Calculated properties

We ran PBEsol on a sheet of SnSSe (on the lattice of TiSSe) and found that its mean nearest-neighbour (NN) spacing is 2.544 Å, its height difference Δz between the highest and lowest atoms is 3.274 Å and its mean Sn-site bond distance (CN = 6) is 2.561 Å.
When Ta<sub>3</sub>ZrSi<sub>4</sub> in No. 47 is calculated with PET-OMat-S (machine-learned potential), the Hill-averaged shear modulus G<sub>H</sub> is 67.52 GPa, the Young's modulus (Voigt–Reuss–Hill average) is 176.8 GPa, the VRH Poisson's ratio is 0.309, the polycrystalline longitudinal sound velocity is 5.093 km/s, the isotropic aggregate V<sub>S</sub> is 2.675 km/s and the elastic-constant Debye temperature T<sub>D</sub> is 350.4 K.